the second transition state in the aqueous cleavage of the Zr-O bond of Zr(OH)3-OZr(OH)3 (a cluster model of ZrO2) by H2PO4⁻ (3 further explicit waters, etchant at 1 mol/L, a path on which the metal first binds the new group; at this point: H transfer) was studied in B3LYP-D4/C-PCM, where its distance between the central Zr and the leaving O equals 2.389 angstrom and its abs(ν_imag) equals 524 cm^-1.
Within B3LYP-D4/C-PCM, TS2 for Zr–O bond cleavage of ZrF₃–OSi(OH)₃ by H₃PO₄ in water, a cluster model of zirconium silicate (3 further explicit waters, etchant at 1 mol/L, a path on which the metal first binds the new group; at this point: H transfer) is found to have a distance between the central Zr and the leaving O of 2.230 angstrom and an abs(ν_imag) of 728 cm^-1.